First-principles data

| Compound | Symmetry | Case | Functional | Remark | Result |
|---|---|---|---|---|---|
| monoclinic HfO2 | P21/c | In on Hf's site next to Lu on Hf's site, net spin 1 μB at charge -1 and 0 μB at charge -2, in a metastable form at charge -2 | DD-r²SCAN + one-dimensional multiphonon theory with HSE06 coupling | one charge is never the lowest (negative U); the pair isn't bound at some charges; the host also self-traps holes; from an extrapolated curve; near or past the s-wave limit, so it only shows fast capture; such values missed their lab check badly, and real capture can be far faster | direct multiphonon capture cross-section at 300 K (hole capture at charge -2) 2.1e-12 cm² |
| rutile TiO2 with 2 La for Ti and 1 O vacancy in 8 formula units | - | lowest arrangement found, (110) film clamped to the lattice of SnO2, space group P1, the ideal rutile cell's axes a ≤ b | r²SCAN+rVV10 | not checked against measurements; the rutile cell is probably only metastable; the rutile cell is partly reconstructed; functionals disagree on how polar it is; for one orientation of the dopants; the film keeps a shear from its dopants' order; undoped rutile TiO2 comes out much too soft; includes local shifts around the defects | ionic polarization from formal charges 8.9 μC/cm² |
| cubic Sc2O3 | Ia-3 | Ti on Sc's site next to a vacancy of Sc, in the lowest form on its migration path | DFT-HSE06 | a rival form or path lies close; not checked against measurements | relaxation volume (charge -2, Fermi level at the valence band top) 2.3 Å³; relaxation volume (charge -2, Fermi level at the conduction band bottom) -0.3 Å³ |
| (Bi, Li) co-doped CaTiO3 perovskite (1 Bi and 1 Li on Ca sites per 8 f.u.) | - | lowest-energy ordering sampled, stress-free Pm structure, pseudocubic axes labeled so that a ≤ b ≤ c | DFT-PBEsol | not checked against measurements; the perovskite cell's tilts and polarity may come from its cation order | mean bond angle at the anions that join octahedra 152.5 degrees; largest deviation of a cell angle from 90° 1.4 degrees |
| gaseous GeF | - | name: fluorogermylidyne radical | G0W0@ωB97X-D3(BJ)//ωB97X-D3(BJ) | not checked against measurements | binding energy of occupied level 1 (counted from the highest, with levels of like energy grouped) 7.5 eV; binding energy of occupied level 2 (counted from the highest, with levels of like energy grouped) 12.6 eV; binding energy of occupied level 3 (counted from the highest, with levels of like energy grouped) 13.4 eV; binding energy of occupied level 4 (counted from the highest, with levels of like energy grouped) 14.6 eV; binding energy of occupied level 5 (counted from the highest, with levels of like energy grouped) 14.9 eV; binding energy of occupied level 6 (counted from the highest, with levels of like energy grouped) 17.4 eV |
| an O vacancy with added H near the interface of amorphous La2O3 on amorphous SiO2 | - | 6.1 Å into the amorphous La2O3 from interface 1 | TASK | one site in one model; a metastable level in HSE06; the passivant doesn't stay bonded at the defect; includes a wider rearrangement of the stack; its depth differs with its charge; the same calculation in HSE06 missed its lab check | transition level above valence band of amorphous La2O3 (+2/+1) 1.34 eV |
| beta-Si3N4 | - | substitutional titanium on the silicon site neighboring substitutional carbon on the silicon site, q = -2 | DFT-r2SCAN | the ground state's spin is unsure | Bader charge of N (one atom 1.3 Å from the defect's centre) -1.72 e; Bader charge of N (one atom 2.1 Å from the defect's centre) -1.89 e; Bader charge of N (one atom 2.2 Å from the defect's centre) -2.12 e; Bader charge of Si (one atom 2.4 Å from the defect's centre) 3.08 e; Bader charge of N (one atom 2.4 Å from the defect's centre) -1.88 e; Bader charge of N (one atom 2.6 Å from the defect's centre) -2.31 e |
| amorphous In-Ga-Zn oxide (In:Ga:Zn = 1:3:6) | - | Zn atom (neighbours O at 1.86, 1.92, 1.98 and 1.99 Å; nearest metal Zn at 2.98 Å; 2.44 Å from the defect) at interstitial H (charge +1; as a hydroxyl; nearest metals Zn at 2.4 Å, Zn at 2.4 Å, Zn at 2.5 Å, Ga at 2.6 Å and Zn at 2.6 Å) | LAK on r²SCAN geometries | such values missed their lab check; a learned potential made the glass | quadrupole coupling C_Q of ⁶⁷Zn -20.1 MHz; field-gradient asymmetry η 0.49 |
| Si(100)-2×1 slab with the dangling bond of every dimer atom saturated by one H | - | reaction Si-H* + B(OiPr)3 → Si-B(OiPr)2* + iPrOH (ligand exchange on a hydrogen-ended surface), cell area 1.18 nm² | r²SCAN+rVV10 | not checked against measurements | activation barrier (from the adsorbed state) 2.07 eV; transition-state energy (relative to the separated reactants) 1.49 eV; reverse barrier (from the adsorbed products) 0.68 eV; overall barrier (largest rise from any state to a later one, desorption included) 2.07 eV |
| cubic Ir | Fm-3m | Cl-O pair (Cl off-centre on a vacant Ir site and O off-centre on a vacant Ir site), 108 sites, Cl–O distance 3.04 Å, site-to-site distance 3.85 Å, zero shared host neighbours, Cl 3-fold and O 3-fold coordinated by Ir | PBEsol on rescaled r²SCAN geometries | the same calculation in r2SCAN missed its lab check on indium's pairs in Cu and Ag; may include binding to the vacancies beside the guests; the interaction reaches far, so further shells and periodic images may matter | binding energy (positive if they attract) 0.224 eV |
| an O vacancy with added 2 H near the interface of Al2O3 on GaN(0001) | - | 1.1 Å into the amorphous Al2O3 from interface 1, the Ga face, (0001), of GaN against Al2O3 | DFT-r2SCAN | one site in one model; includes a wider rearrangement of the stack; a lower structure may be missing; the passivant doesn't stay bonded at the defect; not checked against measurements | binding energy (positive if bound) relative to 2 separate atoms of interstitial H 5.1 Å into the amorphous Al2O3 (Fermi level at the VBM of GaN) -3.25 eV |
| substitutional Nb on a top-layer Si site of the Ru/Si-terminated CsCl-structure RuSi(110) surface | - | - | r²SCAN+rVV10 on rescaled rev-vdW-DF2 geometries | the same calculation in rev-vdW-DF2 missed its lab check on pure metals | substitution energy (Nb taken from solid Nb, Si returned to solid Si) 0.48 eV; segregation energy (from the like site 4.2 Å deep, negative if this site is favored) -0.09 eV |
| rutile SnO2 | P4_2/mnm | substitutional manganese on the tin site, charge 0, spin 3/2, about D2h symmetry, nucleus: Mn with 6 O at 1.94 to 1.96 Å, part of the defect and with the most spin | r²SCAN on HSE06 geometries | - | net spin on the atom (in its Voronoi cell) 2.913 electrons |
| amorphous In-Ga-Zn oxide (In:Ga:Zn = 1:4:1) | - | Ga atom (neighbours O at 1.94, 1.95, 1.99, 2.13 and 2.14 Å; H at 1.66 Å; nearest metal Zn at 2.63 Å; 1.66 Å from the defect) at an O vacancy holding two H (charge 0; as two H on metals; the missing O was bonded to 3 Ga and 1 Zn; nearest metals Ga at 1.7 Å, Ga at 2.0 Å, Ga at 2.4 Å, Zn at 2.7 Å and Ga at 3.5 Å) | DFT-r2SCAN | not checked against measurements; a learned potential made the glass; with the core hole its sign may differ | initial-state Ga 1s binding-energy shift (relative to its element's mean in the defect-free film) -0.17 eV; initial-state Ga 1s binding-energy shift (relative to the same atom without the defect) -0.20 eV |
| As vacancy near the interface of pseudomorphic Al0.25Ga0.75As on GaAs(001) | - | 5.0 Å from interface 1 on the Al0.25Ga0.75As side, at a site with 1 Al and 3 Ga nearest neighbours | DFT-HSE06 | one site in one model; one charge is only metastable; this method missed its lab check | vertical level above valence band of GaAs (charge +2 to +1) 0.35 eV; relaxation energy after the vertical transition (charge +2 to +1) 0.68 eV; mass-weighted displacement ΔQ between the charge states (+2/+1) 9.4 amu^½ Å |
| SiH2I adsorbed on Si-terminated CoSi2(111) with 3.4 EtCp groups per nm² adsorbed beforehand | - | supercell area of 1.49 nm² | r²SCAN+rVV10//rev-vdW-DF2 | the same calculation in rev-vdW-DF2 missed its lab check on clean surfaces; the layer rearranges into a higher form than its reference, and a lower one may exist; the layer has a lower arrangement that the search missed | formation energy (against SiH4(g), HI(g) and H2(g)) -1.51 eV |
| amorphous oxide of In and Zn in the atomic ratio 1:5 | - | O atom (bonded to 1 In and 3 Zn; 3.39 Å from the defect) at interstitial H (charge -1; as H on metal; nearest metals Zn at 1.6 Å, Zn at 1.7 Å, Zn at 2.4 Å, Zn at 2.5 Å and In at 3.1 Å) | LAK on r²SCAN geometries | such values missed their lab check; a learned potential made the glass; usually not the lowest form at this charge; the sign means little, as η is near 1 | quadrupole coupling C_Q of ¹⁷O 1.63 MHz |
| sphalerite-type AlN with P on 8.33% of the anion positions | - | Al48P4N44 cell at its equilibrium lattice parameters | r²SCAN+rVV10 | the same calculation in HSE06 missed its lab check | computed band gap (counting any defect levels) 2.02 eV |
| monoclinic Ga2O3 | - | substitutional zirconium on the gallium site neighboring substitutional lithium on the gallium site, charge +1, spin 1, on the Ga site with 4 O at a mean 1.84 Å and the Ga site with 6 O at a mean 2.00 Å, about C1 symmetry, nucleus: Ga with 6 O at 1.92 to 2.09 Å, 2.02 Å from the atom with the most spin | PBEsol on HSE06 geometries | the isotropic part lacks core polarization | isotropic ⁶⁹Ga hyperfine coupling a -34.5 MHz; axial ⁶⁹Ga hyperfine coupling b (A∥ = a + 2b) -0.25 MHz |
| a shorted capacitor of wurtzite Al0.67Sc0.33N (0001) on Al(111) and under Ru(0001) | - | 8 cation planes thick, ordered alloy with zigzag chains of the rarer cation, fcc Al and hcp Ru strained to fit the film, abrupt single-domain model, polarized toward the top interface | r²SCAN+rVV10 | not checked against measurements | mean out-of-plane polar cation-anion offset in the bulk 0.50 Å |
| bond-breaking step CH3OH* → CH3* + OH* on Ru(0001) with a pre-adsorbed (Cp) layer of 1.3 nm⁻² | - | supercell area of 1.59 nm² | rev-vdW-DF2 | this method missed its lab check on clean surfaces' barriers; a structure isn't fully relaxed; a lower path, on which other bonds change too, may exist; the clean surface's cell may differ in width | energy of the transition state less that on the clean surface, both relative to the gas -0.06 eV |
| surface-hydroxylated m-ZrO2(-111) (4.5 OH_br/nm²) | - | surface O atom (bonded to Zr, and to B of the adsorbate; accepting an H bond from O; 0.3 Å above the adsorbate-free surface's top heavy atom) beside the adsorbed product of the step O-H* + BCl3 → O-BCl2* + HCl, adsorbed at a surface density of 0.75 × 10¹⁴ per cm² | r²SCAN ΔSCF on r²SCAN+rVV10 geometries | its lab check passed, but had no case like this; the product may have lower forms | core-level O 1s binding energy (from the vacuum level of the adsorbate-free surface, calibrated to one measured line) 534.86 eV; core-level O 1s binding-energy shift (relative to the substrate's own line) 0.20 eV; initial-state part of the O 1s shift (relative to the substrate's own line) -0.54 eV; final-state (screening) part of the O 1s shift (relative to the substrate's own line) 0.74 eV |
| bare rhodium (111) substrate | - | band of the skeletal bend at CH bonded to two C and Co (mixed with the antisymmetric Co-C stretch of CH bonded to two C and Co; 2 modes per cell) at the reacting site after the step CoCp(CO)2 → Co(C5H5)(CO)* + CO*, 1.0 nm² surface cell | r²SCAN+rVV10 | the product may have lower forms | share of the named motion in the band 73 % |
| hydroxylated hexagonal La2O3(0001) at a coverage of 10.0 OH per nm² | - | reaction O-H* + InMe3 → O-InMe2* + CH4 (first ligand exchange), 1.20 nm² supercell | transition-state theory on ωB97M-V//r²SCAN+rVV10 | r2SCAN+rVV10 missed its lab check on barriers | log10 of the rate of crossing the barrier in s⁻¹ (from the gas at 1 Torr, per free site, 400 °C) 4.3; log10 of the rate constant of crossing the barrier in s⁻¹ (from the adsorbed state, 100 °C) 1.6; log10 of the rate constant of crossing the barrier in s⁻¹ (from the adsorbed state, 200 °C) 3.8; log10 of the rate constant of crossing the barrier in s⁻¹ (from the adsorbed state, 300 °C) 5.3; log10 of the rate constant of crossing the barrier in s⁻¹ (from the adsorbed state, 400 °C) 6.3 |
| complex between the products MoH2(O)2 and HCl of the gas-phase MoH(O)2Cl + H2 protolysis | - | spin multiplicity 1 | r²SCAN-D4//ωB97X-D3(BJ) | not checked against measurements | enthalpy at 298 K relative to the separated reactants 119.9 kJ/mol |
| amorphous InGaZnO4 of low density (5.53 g/cm³) | - | O atom (bonded to 1 In, 1 Ga and 2 Zn; 3.74 Å from the defect) at an O vacancy with one H 2.7 Å away (charge -1; as H on metal; the missing O was bonded to 1 Ga and 2 Zn; the metals nearest to the vacant site are Ga at 1.4 Å, Zn at 1.8 Å, Ga at 2.9 Å, Zn at 3.4 Å and Ga at 3.7 Å) | LAK on r²SCAN geometries | such values missed their lab check; a learned potential made the glass; metals trap two of the electrons, and in HSE06 such forms are almost never as stable as charge +1 | quadrupole coupling C_Q of ¹⁷O 2.41 MHz |
| inward diffusion of H at the Al-terminated NiAl(100) surface | - | 1.5 H atoms/nm², from its most stable site on the surface to that up to 2.15 Å deep | r²SCAN+rVV10 on rescaled rev-vdW-DF2 geometries | not checked against measurements | overall barrier (without zero-point energy) 1.52 eV |
| monoclinic-phase HfO2(010) between two Pt(111) electrodes | - | C on O's site (1.3 Å outside the electrode's outer plane; nearest its centre are C at 0.0 Å, Pt at 2.0 Å and Pt at 2.0 Å) in a stack | PBEsol on r²SCAN geometries | atoms' shifts narrowly missed their lab check; one small model of the interface; atoms move off their sites | initial-state O 1s binding-energy shift caused by the defect (one atom 3.1 Å from the defect's centre) 0.04 eV; initial-state Pt 4f binding-energy shift caused by the defect (one atom 3.3 Å from the defect's centre) -0.11 eV; initial-state Pt 4f binding-energy shift caused by the defect (one atom 3.4 Å from the defect's centre) -0.02 eV; initial-state O 1s binding-energy shift caused by the defect (one atom 3.4 Å from the defect's centre) 0.22 eV; initial-state O 1s binding-energy shift caused by the defect (one atom 3.5 Å from the defect's centre) 0.10 eV; initial-state Hf 4f binding-energy shift caused by the defect (one atom 3.6 Å from the defect's centre) 0.25 eV |
| reaction Ni(iPr-amd)2(g) + 3 AlH3(N(CH3)3)(g) → NiAl3(s) + 2 CH3CH(CH3)NC(CH3)NC(CH3)CH3(g) + 3 N(CH3)3(g) + 11/2 H2(g) | - | iPr-amd: N,N'-diisopropylacetamidinate | ωB97M-V with measured sublimation enthalpies and rev-vdW-DF2's formation energy of the solid | this method missed its lab check | reaction enthalpy at 298 K -0.54 eV |
| substitutional Nb at a site 3.9 Å below the Pd(100) surface | - | - | rev-vdW-DF2 | this method missed its lab check on pure metals | substitution energy (Nb taken from solid Nb, Pd returned to solid Pd) -2.87 eV |
| reaction AlH3(N(CH3)3)* → AlH2(N(CH3)3)* + H* on Al-terminated γ-TiAl(110) precovered with 7.3 Br per nm² | - | supercell area of 1.37 nm² | RPBE//rev-vdW-DF2 | the surface itself rearranges; the layer rearranges into a lower form than its reference; an adsorbed state may be short-lived; it may split as it lands; the layer has a lower arrangement that the search missed; counts from the reactant's rearranged layer; the top may be too high, as its layer is in a higher form than the reactant's; may include a further rebuilding of the surface | activation barrier from the adsorbed reactant 0.31 eV |
| cubic GaAl3P4 | P-43m | substitutional calcium on the gallium site, alloy with ordered site occupancies | r²SCAN with HSE06 band edges | a further charge may be stable; this method missed its lab check | highest stable charge 0.00 e; lowest stable charge -1 e |